Simulation summary

r2SCAN meta-GGA run on Ca4Ag2N (I41/amd) finished: electrons per atom (filled shells, Ag 4d) = 9.9, band centre from the Fermi level (filled shells, Ag 4d) = -4.71 eV, electrons per atom (filled shells, N 2p) = 4.9, band centre from the Fermi level (filled shells, N 2p) = -2.50 eV
r2SCAN meta-GGA run on SrAgGaGe₂ (I4̄m2) finished: electrons per atom (filled shells, Ge 4s) = 1.4, band centre from the Fermi level (filled shells, Ge 4s) = -9.11 eV, electrons per atom (filled shells, Ge 4p) = 3.2, band centre from the Fermi level (filled shells, Ge 4p) = -3.39 eV
r2SCAN meta-GGA run on ScMn₄Pd₁₅ (P4/mmm) finished: electrons per atom (filled shells, Sc 3d) = 1.7, band centre from the Fermi level (filled shells, Sc 3d) = -2.67 eV, electrons per atom (filled shells, Mn 3d) = 5.4, band centre from the Fermi level (filled shells, Mn 3d) = -2.97 eV, electrons per atom (filled shells, Pd 4d) = 9.4, band centre from the Fermi level (filled shells, Pd 4d) = -2.70 eV
r2SCAN+rVV10 run on C₁₄H₁₄N₄O₆ (P1̄) finished: electrons per atom (filled shells, C 2p) = 2.7, band centre from the valence band top (filled shells, C 2p) = -5.36 eV, electrons per atom (filled shells, H 1s) = 0.7, band centre from the valence band top (filled shells, H 1s) = -5.59 eV, electrons per atom (filled shells, O 2p) = 4.4, band centre from the valence band top (filled shells, O 2p) = -3.83 eV
r2SCAN meta-GGA run on EuHfS3 (Pnma) finished: electrons per atom (filled shells, Eu 5d) = 1.4, electrons per atom (filled shells, Eu 4f) = 6.9, band centre from the valence band top (filled shells, Eu 4f) = -0.10 eV, electrons per atom (filled shells, Hf 5d) = 2.6, electrons per atom (filled shells, S 3p) = 4.7, band centre from the valence band top (filled shells, S 3p) = -3.88 eV
r2SCAN meta-GGA run on FeTeS (Pmn2₁) finished: electrons per atom (filled shells, S 3p) = 4.5, band centre from the valence band top (filled shells, S 3p) = -4.39 eV
r2SCAN+U+rVV10 run on NaTlNiCl₆ (P3̄1c) finished: electrons per atom (filled shells, Tl 6s) = 1.0, band centre from the valence band top (filled shells, Tl 6s) = -5.82 eV, electrons per atom (filled shells, Tl 6p) = 1.3, electrons per atom (filled shells, Ni 3d) = 8.3, band centre from the valence band top (filled shells, Ni 3d) = -2.77 eV, electrons per atom (filled shells, Cl 3p) = 5.5
r2SCAN meta-GGA run on CaCuCrS₃ (P2₁/m) finished: electrons per atom (filled shells, Cu 3d) = 9.7, band centre from the valence band top (filled shells, Cu 3d) = -2.56 eV, electrons per atom (filled shells, Cr 3d) = 4.7, band centre from the valence band top (filled shells, Cr 3d) = -3.04 eV, electrons per atom (filled shells, S 3p) = 5.0, band centre from the valence band top (filled shells, S 3p) = -3.88 eV
r2SCAN+rVV10 run on C₂₄H₂₀I₈N₂ (P1̄) finished: electrons per atom (filled shells, I 5p) = 5.1, band centre from the valence band top (filled shells, I 5p) = -1.40 eV
r2SCAN meta-GGA run on LaNiRhSnSb (P4/nmm) finished: electrons per atom (filled shells, Sb 5s) = 1.6, band centre from the Fermi level (filled shells, Sb 5s) = -10.00 eV, electrons per atom (filled shells, Sb 5p) = 3.4, band centre from the Fermi level (filled shells, Sb 5p) = -3.91 eV
r2SCAN meta-GGA run on Ti₂Mn₃Sb₂ (R3m) finished: electrons per atom (filled shells, Sb 5p) = 4.0, band centre from the Fermi level (filled shells, Sb 5p) = -4.14 eV
r2SCAN meta-GGA run on Ca₂NbIr₄Ge₃ (P4̄m2) finished: electrons per atom (filled shells, Ge 4p) = 3.0, band centre from the Fermi level (filled shells, Ge 4p) = -4.09 eV
r2SCAN meta-GGA run on Mg₅(BO₃)₃F (Pnma) finished: electrons per atom (filled shells, B 2p) = 1.0, band centre from the valence band top (filled shells, B 2p) = -4.37 eV, electrons per atom (filled shells, O 2p) = 5.2, band centre from the valence band top (filled shells, O 2p) = -2.54 eV, electrons per atom (filled shells, F 2p) = 5.8, band centre from the valence band top (filled shells, F 2p) = -4.08 eV
r2SCAN+U run on CeIn₂GaI₆ (R3) finished: electrons per atom (filled shells, Ga 4s) = 1.9, band centre from the valence band top (filled shells, Ga 4s) = -3.61 eV, electrons per atom (filled shells, Ga 4p) = 1.0, electrons per atom (filled shells, I 5p) = 5.3, band centre from the valence band top (filled shells, I 5p) = -1.93 eV
r2SCAN meta-GGA run on Rb₂AcReN₄ (Pmn2₁) finished: electrons per atom (filled shells, Re 5d) = 4.3, band centre from the valence band top (filled shells, Re 5d) = -3.95 eV, electrons per atom (filled shells, N 2p) = 4.1, band centre from the valence band top (filled shells, N 2p) = -2.00 eV
r2SCAN meta-GGA run on Ba6Ag5Ge (Immm) finished: electrons per atom (filled shells, Ge 4p) = 4.1, band centre from the Fermi level (filled shells, Ge 4p) = -1.09 eV
r2SCAN meta-GGA run on B4 MgO finished: electrons per atom (filled shells, O 2p) = 5.5, band centre from the valence band top (filled shells, O 2p) = -1.32 eV
r2SCAN meta-GGA run on BiMgVO₅ (P2₁/c) finished: electrons per atom (filled shells, O 2p) = 5.0, band centre from the valence band top (filled shells, O 2p) = -2.20 eV
r2SCAN meta-GGA run on Zr3Ru2Pt (P4/mmm) finished: electrons per atom (filled shells, Zr 4d) = 2.9, band centre from the Fermi level (filled shells, Zr 4d) = -3.02 eV, electrons per atom (filled shells, Ru 4d) = 7.4, band centre from the Fermi level (filled shells, Ru 4d) = -2.82 eV, electrons per atom (filled shells, Pt 5d) = 8.9, band centre from the Fermi level (filled shells, Pt 5d) = -4.12 eV
r2SCAN+rVV10 run on C₁₀H₁₈CuN₆S₂ (P1̄) finished: electrons per atom (filled shells, Cu 3d) = 9.4, band centre from the valence band top (filled shells, Cu 3d) = -3.03 eV, electrons per atom (filled shells, C 2p) = 2.8, band centre from the valence band top (filled shells, C 2p) = -6.36 eV, electrons per atom (filled shells, N 2p) = 3.2, band centre from the valence band top (filled shells, N 2p) = -5.45 eV
r2SCAN meta-GGA run on Hf₂MoSn (P4/mmm) finished: electrons per atom (filled shells, Sn 5p) = 2.9, band centre from the Fermi level (filled shells, Sn 5p) = -3.45 eV
r2SCAN+rVV10 run on Tl3CeBr2Cl6 (P2/m) finished: electrons per atom (filled shells, Tl 6s) = 1.8, band centre from the valence band top (filled shells, Tl 6s) = -3.66 eV, electrons per atom (filled shells, Tl 6p) = 0.9, electrons per atom (filled shells, Ce 5d) = 1.9, electrons per atom (filled shells, Ce 4f) = 1.0, band centre from the valence band top (filled shells, Ce 4f) = -1.96 eV
r2SCAN meta-GGA run on Gd₂(CN₂)₃ (R3̄c) finished: electrons per atom (filled shells, Gd 5d) = 1.3, band centre from the valence band top (filled shells, Gd 5d) = -3.44 eV, electrons per atom (filled shells, Gd 4f) = 7.1, band centre from the valence band top (filled shells, Gd 4f) = -3.04 eV, electrons per atom (filled shells, C 2p) = 1.9, band centre from the valence band top (filled shells, C 2p) = -4.36 eV
r2SCAN meta-GGA run on Fe₂CoZnC (C2/m) finished: electrons per atom (filled shells, Fe 3d) = 6.7, band centre from the Fermi level (filled shells, Fe 3d) = -2.82 eV, electrons per atom (filled shells, Co 3d) = 7.7, band centre from the Fermi level (filled shells, Co 3d) = -2.48 eV, electrons per atom (filled shells, Zn 3d) = 10, band centre from the Fermi level (filled shells, Zn 3d) = -7.30 eV